Calculated properties

1. GeSi2N4 in Cc, neutral Ge vacancy defect, 28-atom cell, from the pure elements: MACE-MPA-0 (machine-learned potential) energy of formation 8.4 eV
2. TiNbCN in R3m, neutral Nb vacancy defect, 28-atom cell, from the pure elements: r2SCAN+rVV10 (remark: doubtful: it includes the strain energy of another functional's geometry) energy of formation 3.4 eV
3. Sr2In2GaPb in P3m1, neutral Pb vacancy defect, 24-atom cell, from the pure elements: MACE-MPA-0 (machine-learned potential) energy of formation 0.9 eV
4. YGa2 in P6/mmm, neutral Ga vacancy defect, 24-atom cell, Ga-rich: r2SCAN energy of formation 1.9 eV
5. C14 ZrAl2, neutral Zr vacancy defect, 36-atom cell, Al-rich: PET-OMat-S (machine-learned potential) energy of formation 1.4 eV
6. WGeSi in I4mm, neutral H interstitial, 27-atom cell, from the pure elements: PBEsol energy of formation 1.1 eV
7. BiCu in P63/mmc, neutral Bi vacancy, 32-atom cell, Bi-rich: r2SCAN+rVV10 (remark: doubtful) energy of formation 1.2 eV
8. BaSrNb2O6 in Cmmm, neutral O vacancy defect (site 2 of 2), 30-atom cell, from the pure elements: PBE (remark: doubtful: it includes the strain energy of another functional's geometry) energy of formation 6.3 eV
9. In6AlAs7 in I-4m2, neutral As vacancy defect (site 2 of 4), 28-atom cell, from the pure elements: SevenNet-l3i5 (machine-learned potential) energy of formation 1.9 eV
10. Na2PtC2 in P-3m1, neutral Pt vacancy, 30-atom cell, from the pure elements: r2SCAN energy of formation 1.8 eV
11. GaAl5N6 in P3m1, neutral O interstitial, 48-atom cell, from the pure elements: PBEsol energy of formation 1.2 eV
12. Zn5S2Te3 in Cm, neutral Zn vacancy (site 2 of 5), 30-atom cell, from the pure elements: PBE (remark: doubtful: it includes the strain energy of another functional's geometry) energy of formation 1.3 eV